formula; space group; functional; result
CaSe5Sn4; Immm, #71; r²SCAN+rVV10; "elastic tensor component C11 91.4 GPa; elastic tensor component C12 8.0 GPa; elastic tensor component C13 54.5 GPa; elastic tensor component C22 141 GPa; elastic tensor component C23 12.9 GPa; elastic tensor component C33 96.1 GPa"
B2Dy2Na2O10Te; P2_1/c, #14; r2SCAN meta-GGA; "elastic tensor component C11 167 GPa; elastic tensor component C12 86.5 GPa; elastic tensor component C13 65.1 GPa; elastic tensor component C22 196 GPa; elastic tensor component C23 67.6 GPa; elastic tensor component C33 203 GPa"
RuY4Zn3; Pmmm, #47; r2SCAN meta-GGA; "elastic tensor component C11 120 GPa; elastic tensor component C12 54.3 GPa; elastic tensor component C13 53.3 GPa; elastic tensor component C22 127 GPa; elastic tensor component C23 35.4 GPa; elastic tensor component C33 133 GPa"
Mg2Ag3Al2; C2/m; r2SCAN meta-GGA; elastic tensor component C46 10.8 GPa